Gd4SiS3 (I4/mmm) by r²SCAN → bulk elastic modulus 84 GPa
calcium magnesium oxide (Pnma) by HSE → theoretical bandgap energy 4.98 eV
ordered In0.5Ga0.5N (Pmc2_1), nitrogen self-interstitial by r²SCAN → volume change on inserting one N atom 13.1 Å³, total magnetic moment of the cell with one extra N atom relative to the pristine cell 1.07 Bohr magnetons
(001) RhMg2Ca surface (Pnma) by r²SCAN → vacuum work function 3.26 eV
(110) Al2MgGeN4 surface (Pmn2_1) by r²SCAN+rVV10 → surface energy σ 2.26 J m-2
Ba3Bi2O8 (R-3m) by HSE → theoretical direct band gap 2.93 eV
CuGeAsTe (Pmn2_1) by r²SCAN → average volume per atom 24.4 Å³/atom
(001) Al7Fe5Th surface (Imm2) by r²SCAN → surface energy σ 1.70 J m-2
Gd4C2I5 (Immm) by r²SCAN → ρ 6.21 g/cm^3, decomposition energy ΔE_d (compound minus competing phases) 32 meV atom⁻¹, energy of cohesion 4.64 eV/atom, electronic DOS g(E_F) 0.12 per eV per atom
Ta2ScC3 (C2/m) by r²SCAN → average volume per atom 11.4 Å³/atom
(10-2) PdCu2Te6 surface (P2_1/c) by r²SCAN+rVV10 → surface energy σ 0.39 J m-2
AcH2I (P-3m1) by r²SCAN+rVV10 → ρ 6.41 g/cm^3, decomposition energy ΔE_d (compound minus competing phases) -6 meV atom⁻¹, energy of cohesion 3.60 eV/atom
Hf7SrO15 (P-1) by r²SCAN → ρ 9.47 g/cm^3, decomposition energy ΔE_d (compound minus competing phases) 73 meV atom⁻¹, energy of cohesion 7.56 eV/atom
Mg (Fm-3m), (100) surface by r²SCAN (remark: on (100)) → energy barrier for dissociating gaseous H2 on the surface (r²SCAN) 0.891 eV, E_TS(H2 dissociation, r²SCAN) 0.89 eV, E_FS(H2 dissociation, adjacent fragments, r²SCAN) -0.08 eV
(221) Tc2MoTi surface (Fm-3m) by r²SCAN+rVV10 → vacuum work function 4.14 eV
Sc5Te8 (C2/m) by r²SCAN+rVV10 → elongation of the crystal's equilibrium form 1.11, flatness of the crystal's equilibrium form 1.03, percentage area of the main crystallographic form in the equilibrium habit 43 %, mean specific surface energy of the Wulff polyhedron 0.538 J m-2, 5 nm particle formation energy -1.225 eV/atom, ECS sphericity 0.92
Zn7Cd8NbSi16P32 (I-4) by r²SCAN → net magnetic moment μ 0.05 Bohr magnetons per atom
Al8Zn16Ag7LiO32 (I-42m) by r²SCANh → net magnetic moment μ 0.00 Bohr magnetons per atom
Ir6Ti2B (Fm-3m) by r²SCAN → net magnetic moment μ 0.00 Bohr magnetons per atom
Ga3Se4 (R-3m) by r²SCAN+rVV10 → average volume per atom 21.4 Å³/atom
ordered Mg0.8Cd0.2Te (P3m1), copper incorporated on the cadmium sublattice by the study of a defect (r²SCAN+rVV10, against HSE06's band edges, with one trapped carrier's self-interaction removed) → E_f(defect) at E_F = (E_V + E_C)/2 for the most favorable chemical potentials 0.27 eV
IrAc6O12 (R-3) by r²SCAN+rVV10 (remark: the magnetic order is undecided) → max. atomic moment 1.23 Bohr magnetons, saturation magnetisation μ_0M_s 0.11 T
(210) Ti8Sr7BaO24 surface (Pm-3m) by r²SCAN → surface energy σ 1.45 J m-2
Co4Mg9Y11 (Cmmm) by r²SCAN → E_form of the lowest-energy stoichiometric antisite pair 0.13 eV
orthorhombic zinc tin nitride (Pna2_1) by HSE → theoretical direct band gap 1.36 eV, theoretical band-gap energy (incl. SOC) 1.36 eV
ZnCa2Ba2 (I4/mmm) by r²SCAN+rVV10 → max. atomic moment 0.08 Bohr magnetons, saturation magnetisation μ_0M_s 0.02 T, absolute spin polarisation at the Fermi level 13 %
Pt6LaB2 (P6/mmm) by r²SCAN → rigidity modulus 49 GPa, E-modulus 135 GPa
MoGa2O6 (Pbcn) by r²SCAN+rVV10 → bulk elastic modulus 215 GPa
Fe5Ni3 (Cmmm) by r²SCAN → rigidity modulus 76 GPa, E-modulus 201 GPa
K3AuI6 (P21/c) by r²SCAN+rVV10 → theoretical bandgap energy 1.07 eV
LuCu4Al8 (I4/mmm) by r²SCAN → ρ 5.58 g/cm^3, decomposition energy ΔE_d (compound minus competing phases) 3 meV atom⁻¹, energy of cohesion 4.06 eV/atom, electronic DOS g(E_F) 0.26 per eV per atom
(112) MnHfSi surface (Pnma) by r²SCAN → surface energy σ 2.08 J m-2